compound & symmetry & system & functional & remark & result \\
\hline
γ-MoC & P-6m2 & (10-10) surface & r2SCAN meta-GGA & on the Mo side of (10−10), next to Mo & barrier to splitting gaseous CH4 in r2SCAN 0.301 eV; energy of CH4's fragments side by side in r2SCAN -0.89 eV; transition-state energy for splitting CH4 in r2SCAN 0.30 eV \\
scandium tin nitride (Sc₄Sn₂N) & I4/mmm, tetragonal & (100) surface & r2SCAN meta-GGA & on (100), next to Sc & barrier to splitting gaseous CH4 in r2SCAN 0.738 eV; barrier to splitting adsorbed CH4 in r2SCAN 0.98 eV; transition-state energy for splitting CH4 in r2SCAN 0.74 eV; energy of CH4's fragments side by side in r2SCAN -0.60 eV \\